crystal; space group; functional; inverse range of the screening [Å⁻¹]
BaO3Zn2; Cmc2_1; a fit to the RPA's screening (on r2SCAN's bands); 1.36
Cs2HfF6; P-3m1; a fit to the RPA's screening (on r2SCAN's bands); 1.37
CaFe2O4-type strontium yttrate; -; a fit to the RPA's screening (on r2SCAN's bands); 1.42
PtGeS; Pca21; a fit to the RPA's screening (on r2SCAN's bands); 1.38
Ca2P3Zn2; C2/m; a fit to the RPA's screening (on r2SCAN's bands); 1.26
tungsten dioxydifluoride (WO2F2); Pmc2_1; a fit to the RPA's screening (on r2SCAN's bands); 1.16
corundum-type Mg4O9Ta2; -; a fit to the RPA's screening (on r2SCAN's bands); 1.42
potassium trifluoromethanolate (KCOF3); P2_1/c; a fit to the RPA's screening (on r2SCAN's bands); 1.48
cadmium diphosphide (CdP2); Pna2_1; a fit to the RPA's screening (on r2SCAN's bands); 1.22
CdMg2Te3; Cmc2_1; a fit to the RPA's screening (on r2SCAN's bands); 1.10
Bi4O3(BO3)2; P21/c; a fit to the RPA's screening (on r2SCAN's bands); 1.32
Al2Si4O10(O2); P-1; a fit to the RPA's screening (on r2SCAN's bands); 1.41